Computed values

1. BaDy$_2$NiO$_5$ (space group Immm): PBEsol net magnetization 1.23 Bohr magnetons per atom